With MACE-MPA-0 (machine-learned potential), we obtain for V_Si (q = 0) (site 3 of 3) in NbSi7C8 (P-4m2, No. 115) (64-atom supercell, referenced to the pure elements) a formation energy of 5.71 eV.
Measurements on FePt3 (Cu3Au type, Pm-3m) find an ordered moment of 3.3 μB (for Fe, atomically ordered, neutron diffraction). Calculations on FePt3 (P4/mmm, No. 123) with TASK yield a density of states within about 0.4 eV of the Fermi level of 0.639 states/eV per atom and a largest spin moment on one atom of 3.706 μB.